DFT results

AlBGa2P4 in P3m1, No. 156, (10-10) plane strained biaxially by +1.5% by GFN1-xTB (tight binding) => energy relative to the unstrained cell 4.297 meV/atom, mean in-plane stress, positive in tension 2.287 GPa
Mg2O4Si in P-3m1, No. 164, (0001) plane strained biaxially by +1% by rigid-ion Morse (force field) => energy relative to the unstrained cell 1.342 meV/atom, mean in-plane stress, positive in tension 1.950 GPa
GaO in Imm2, No. 44, uniaxially strained by -0.5% along [010] by GFN1-xTB (tight binding) => energy relative to the unstrained cell 0.116 meV/atom, uniaxial stress, positive in tension -0.447 GPa
CuRhTe4 in P2/m, No. 10, +1.6% strain along [100], no Poisson relaxation by SevenNet-l3i5 (machine-learned potential) => energy relative to the unstrained cell 1.109 meV/atom, uniaxial stress, positive in tension 0.866 GPa
wurtzite InP in P63mc, +1.5% uniaxial strain along [1-100] by r2SCAN meta-GGA => energy relative to the unstrained cell 1.688 meV/atom, uniaxial stress, positive in tension 1.416 GPa
3C-CSi in F-43m, No. 216, (111) plane strained biaxially by -0.5% by r2SCAN meta-GGA => energy relative to the unstrained cell 1.044 meV/atom, mean in-plane stress, positive in tension -3.171 GPa
CdO3Sn in P21/m, No. 11, -2.25% strain along [010], no Poisson relaxation by r2SCAN-L => energy relative to the unstrained cell 5.260 meV/atom, uniaxial stress, positive in tension -4.681 GPa
Cd3S3TeZn in Pm, No. 6, (010) plane strained biaxially by -0.5% by r2SCAN meta-GGA => energy relative to the unstrained cell 0.336 meV/atom, mean in-plane stress, positive in tension -0.414 GPa
Cd3PbS2Se2 in C2, No. 5, shear strain of +3% between the [001] and [010] directions by GGA-PBEsol => energy relative to the unstrained cell 0.873 meV/atom, shear stress 0.333 GPa
MgZn3O4 in Cmmm, -2.4% uniaxial strain along [100] by rigid-ion Morse (force field) => energy relative to the unstrained cell 4.910 meV/atom, uniaxial stress, positive in tension -7.278 GPa
HgPbSe2 in P-4m2, +3% biaxial strain in the (110) plane, other dimensions held by DFT-LDA => energy relative to the unstrained cell 16.32 meV/atom, mean in-plane stress, positive in tension 2.531 GPa
Au3Cu in Pm-3m, No. 221, shear strain of +1.2% between the [110] and [001] directions by GGA-PBEsol => energy relative to the unstrained cell 0.029 meV/atom, shear stress 0.284 GPa
CoO2Pt in R-3m, No. 166, (10-10) plane strained biaxially by -1.5% by GGA-PBEsol => energy relative to the unstrained cell 8.119 meV/atom, mean in-plane stress, positive in tension -8.905 GPa
ordered Sn0.5Ge0.5O in P4mm, No. 99, (001) plane strained biaxially by -1.5% by rVV10 => energy relative to the unstrained cell 4.525 meV/atom, mean in-plane stress, positive in tension -2.813 GPa
CaIr2SiGe in I4mm, +1% biaxial strain in the (100) plane by PET-OMat-S (machine-learned potential) => energy relative to the unstrained cell 2.400 meV/atom, mean in-plane stress, positive in tension 2.167 GPa
SSn in Pnma, No. 62, uniaxially strained by +1.2% along [001] by optB86b-vdW => energy relative to the unstrained cell 0.238 meV/atom, uniaxial stress, positive in tension 0.279 GPa
BrCl4IRb2Se in I4mm, No. 107, (110) plane strained biaxially by +1.2% by SCAN+rVV10 => energy relative to the unstrained cell 0.454 meV/atom, mean in-plane stress, positive in tension 0.260 GPa
In2PdNi in P4/mmm, +4.5% shear strain between [001] and [100] by PET-OMat-S (machine-learned potential) => energy relative to the unstrained cell 5.532 meV/atom, shear stress 2.348 GPa
K4Cu4SeS3 in Imm2, +1.2% biaxial strain in the (010) plane by PET-OMAD-S+D3(BJ) (machine-learned potential) => energy relative to the unstrained cell 2.947 meV/atom, mean in-plane stress, positive in tension 1.886 GPa
Ge2LaPdZn in I-4m2, No. 119, +2% (110) biaxial strain, out-of-plane dimension fixed by PET-MAD-S 1.6 (machine-learned potential) => energy relative to the unstrained cell 8.632 meV/atom, mean in-plane stress, positive in tension 3.479 GPa
wurtzite MgTe, shear strain of +3% between the [11-20] and [0001] directions by GGA-PBEsol => energy relative to the unstrained cell 0.922 meV/atom, shear stress 0.295 GPa
zinc-blende AlSb, (110) plane strained biaxially by +0.8% by DFT-LDA => energy relative to the unstrained cell 1.264 meV/atom, mean in-plane stress, positive in tension 0.907 GPa
LiLa2AuO2Te2 in P-4m2, +1.5% biaxial strain in the (001) plane, other dimensions held by r2SCAN+D3(BJ) => energy relative to the unstrained cell 5.226 meV/atom, mean in-plane stress, positive in tension 2.525 GPa
CrMo2W in F-43m, No. 216, (001) plane strained biaxially by -0.75% by LAK => energy relative to the unstrained cell 3.112 meV/atom, mean in-plane stress, positive in tension -4.318 GPa
ClCsF6 in R-3m, No. 166, uniaxially strained by -1% along [11-20] by GGA-PBEsol => energy relative to the unstrained cell 0.069 meV/atom, uniaxial stress, positive in tension -0.106 GPa
ordered Sc0.75Al0.25N in R-3m, No. 166, (0001) plane strained biaxially by +1% by r2SCAN meta-GGA => energy relative to the unstrained cell 3.247 meV/atom, mean in-plane stress, positive in tension 5.170 GPa
AlHO3Sr2 in I4mm, No. 107, (110) plane strained biaxially by -1.5% by SevenNet-0 (machine-learned potential) => energy relative to the unstrained cell 3.707 meV/atom, mean in-plane stress, positive in tension -3.034 GPa
S3Zr in P21/m, No. 11, uniaxially strained by +2% along [100] by rVV10 => energy relative to the unstrained cell 2.307 meV/atom, uniaxial stress, positive in tension 1.753 GPa
BaF6Sn in R-3m, No. 166, uniaxially strained by -2% along [11-20] by r2SCAN+SOC => energy relative to the unstrained cell 1.446 meV/atom, uniaxial stress, positive in tension -1.519 GPa
MgGeO3 in P21/m, +1.2% biaxial strain in the (001) plane by r2SCAN+D3(BJ) => energy relative to the unstrained cell 2.833 meV/atom, mean in-plane stress, positive in tension 3.159 GPa
ordered Mg0.5Cd0.5S in P3m1, No. 156, uniaxially strained by -3% along [1-100] by CHGNet 0.3.0+D3(BJ) (machine-learned potential) => energy relative to the unstrained cell 1.382 meV/atom, uniaxial stress, positive in tension -0.639 GPa
Al6AsP5 in C222, No. 21, uniaxially strained by +1.6% along [010] by BEEF-vdW => energy relative to the unstrained cell 1.472 meV/atom, uniaxial stress, positive in tension 1.420 GPa